Simulation summary

Within r²SCAN + transition-state theory, low-density a-InGaZnO4 (5.53 g/cm³) with interstitial H (simulation cell of 168 atoms, sample ID 5) (remark: a learned potential made the glass; the activation energy is too high, to judge by measurements) is found to have a log10 D_eff [cm²/s] (T = 100 °C, E_F = CBM, trapping at q = -1) of -20.4.
H interstitial in amorphous Ga-Zn-O (Ga:Zn = 1:1) (simulation cell of 162 atoms, sample ID 5) was studied in HSE06 + transition-state theory with r²SCAN prefactors (remark: a learned potential made the glass; the activation energy is too high, to judge by measurements), where its log10 D_eff [cm²/s] (T = 100 °C, E_F = CBM, trapping at q = -1) equals -15.0 and its log10 D_eff [cm²/s] (T = 200 °C, E_F = CBM, trapping at q = -1) equals -12.2.
Within HSE06 (relaxed in HSE06) + transition-state theory with r²SCAN prefactors, H_i in a-In-Hf-Zn-O (In:Hf:Zn = 3:1:2) (simulation cell of 145 atoms, sample ID 3) (remark: a learned potential made the glass; the activation energy is too high, to judge by measurements on In-Ga-Zn oxides) is found to have a log10 D_eff [cm²/s] (T = 100 °C, E_F = CBM, trapping at q = -1) of -18.3, a log10 D_eff [cm²/s] (T = 200 °C, E_F = CBM, trapping at q = -1) of -14.8, a log10 D_eff [cm²/s] (T = 300 °C, E_F = CBM, trapping at q = -1) of -12.5 and a log10 D_eff [cm²/s] (T = 400 °C, E_F = CBM, trapping at q = -1) of -10.9.